Calculated properties

We ran r2SCAN on tetragonal ZrRh2Pt5Al4 (I4/mmm) and found that its modulus of rigidity (G) is 97 GPa and its Young's modulus of elasticity is 255 GPa.
When tetragonal Mn3P (I4/mmm) is calculated with r2SCAN, the modulus of rigidity (G) is 59 GPa and the Young's modulus of elasticity is 148 GPa.